{"compound": "I1 N1 Sn1", "space_group": "#129", "system": "at the lattice parameters of CeNI", "method": "rVV10+SOC", "DOS within ~0.2 eV of EF [states/eV per atom]": 0.815}
{"compound": "Pt1 S4 Se2 V2", "space_group": "#156", "method": "rVV10", "DOS within ~0.2 eV of EF [states/eV per atom]": 0.480, "spin polarisation in the vicinity of the Fermi level [%]": 78.95, "largest single-site spin moment (m_max) [μ_B]": 1.164}
{"compound": "MgCdCu", "space_group": "P4/nmm", "system": "on the lattice of MgAgCu", "method": "PBEsol", "remark": "doubtful: it relaxed to a cell whose proportions differ from the given one's by over 8%", "DOS within ~0.2 eV of EF [states/eV per atom]": 0.258, "isotropically averaged Drude plasma energy [eV]": 7.678, "ħω_p,ab [eV]": 7.937, "ħω_p,c [eV]": 7.131, "direction-averaged ρλ [10⁻¹⁶ Ω m²]": 10.27, "basal-plane ρλ [10⁻¹⁶ Ω m²]": 9.523}
{"compound": "CuZn3", "space_group": "I4/mmm", "method": "optB86b-vdW", "DOS within ~0.2 eV of EF [states/eV per atom]": 0.275, "average Fermi velocity [10⁵ m/s]": 10.57}
{"compound": "Cd2 In1 N1", "space_group": "#194", "method": "r2SCAN", "DOS within ~0.2 eV of EF [states/eV per atom]": 0.412}
{"compound": "ZrVPb", "space_group": "I4/mmm", "system": "on the lattice of ZrVSb", "method": "LDA", "DOS within ~0.2 eV of EF [states/eV per atom]": 0.761}
{"compound": "Fe1 Ge1 Ni2", "space_group": "#225", "method": "PBEsol", "DOS within ~0.2 eV of EF [states/eV per atom]": 0.834, "average Fermi velocity [10⁵ m/s]": 3.332, "spin polarisation in the vicinity of the Fermi level [%]": -44.46, "C11 [GPa]": 188.7, "C12 [GPa]": 199.9, "C44 [GPa]": 103.7}
{"compound": "Pt1 S2 Sn1 Te2", "space_group": "#156", "method": "LDA", "DOS within ~0.2 eV of EF [states/eV per atom]": 0.287}
{"compound": "Cu2 Nb3", "space_group": "#139", "method": "r2SCAN+SOC", "DOS within ~0.2 eV of EF [states/eV per atom]": 0.596}
{"compound": "Sr2HfAlO6", "space_group": "Fm-3m", "method": "HSE06", "DOS within ~0.2 eV of EF [states/eV per atom]": 0.383}
{"compound": "O3 Ta2", "space_group": "#15", "method": "LDA", "DOS within ~0.2 eV of EF [states/eV per atom]": 0.227}
{"compound": "Au4 Hf1 Mn1", "space_group": "#123", "system": "under 16 GPa", "method": "LDA", "DOS within ~0.2 eV of EF [states/eV per atom]": 0.440, "spin polarisation in the vicinity of the Fermi level [%]": 18.10, "largest single-site spin moment (m_max) [μ_B]": 3.615}
{"compound": "In2SnBi2", "space_group": "C2/m", "system": "+1% biaxial strain in the (100) plane, other dimensions held", "method": "optB86b-vdW", "remark": "doubtful", "DOS within ~0.2 eV of EF [states/eV per atom]": 0.441}
{"compound": "In3 La1 Pt1", "space_group": "#107", "method": "LDA", "DOS within ~0.2 eV of EF [states/eV per atom]": 0.513}
{"compound": "Hf1 N1 Zr3", "space_group": "#221", "method": "HSE06", "DOS within ~0.2 eV of EF [states/eV per atom]": 0.758}
{"compound": "B1 Li1", "space_group": "#194", "method": "SOGGA", "DOS within ~0.2 eV of EF [states/eV per atom]": 0.162, "average Fermi velocity [10⁵ m/s]": 5.616}